compound  symmetry  case  functional  remark  result
TiPdGe  P31m  Ru substituting for Pd, 1 in 9  r²SCAN+SOC  doubtful: the average over energy may be far from the value at the Fermi level itself, and can even change the other way  density of states within about 0.4 eV of the Fermi level 0.597 states/eV per atom
(1 1 0)-oriented tetragonal CoPd₂Al₃ surface  P4/mmm  thickness t = 8.2 Å  PBEsol  -  surface energy 1.69 J/m2
In6Ga2As5Sb3  Pm  Te substituting for Sb (next to 1 Ga and 3 In), 1 in 6  r²SCAN+SOC  doubtful: it includes the strain energy of another functional's geometry  substitution energy -0.01 eV
Au2BrI  Cmme  neutral I-on-Br antisite, 32-atom cell, from the pure elements  PET-OMat-S (machine-learned potential)  doubtful: it includes the strain energy of another functional's geometry  defect formation energy 0.21 eV
(1 1 0)-oriented tetragonal Sc₄TiIn₅ surface  P4/mmm  thickness t = 6.6 Å  LDA  -  density of states within about 0.2 eV of the Fermi level 1.265 states/eV per atom; spin polarisation near the Fermi level -3.09 %; largest spin moment on one atom 0.900 μB
monoclinic Mo₂STe₂Se  Pm  -  revTPSS  doubtful: it includes the strain energy of another functional's geometry  energy of mixing from Mo2STe3 and Mo2SSe3 in the Pm structure -39.19 meV/atom
BaRh6Si4  P-6m2  Ga substituting for Si (9-fold site), 1 in 12  BEEF-vdW  doubtful: it includes the strain energy of another functional's geometry  substitution energy 1.21 eV
tetragonal Sc₂Sb  P4/nmm  -  r2SCAN  -  density of states within about 0.2 eV of the Fermi level 0.850 states/eV per atom
(0 0 1)-oriented monoclinic Pt₇Ag₄ surface  C2/m  thickness t = 13.4 Å  SG4  -  work function 5.37 eV
rhombohedral lutetium(III) telluride (Lu₂Te₃)  R-3  neutral missing Te atom, 30 atoms per supercell  DD-r²SCANH  -  theoretical widest gap near the Fermi level 0.870 eV; theoretical gap between filled and empty levels 0.862 eV
hexagonal IrPd₅  P-6m2  Pt substituting for Pd (site 2 of 3), 1-in-45 replacement  r2SCAN  -  density of states within about 0.4 eV of the Fermi level 1.673 states/eV per atom
Y8CTe3S3  R-3m  P substituting for S, 1 in 6  HSE06  -  substitution energy 0.57 eV